Within DFT-r2SCAN, Ni2Sn3 (space group P-3m1) (on the lattice of Ni2In3) is found to have a lowest optical phonon at the zone centre (negative if imaginary) of 55.54 cm⁻¹, a resistivity from phonons at 300 K (in the basal plane) of 42.72 μΩ cm, a resistivity from phonons at 300 K (along c) of 34.40 μΩ cm, an electron-phonon coupling constant λ of 0.976 and an electrons' mean free path at 300 K of 3.040 nm.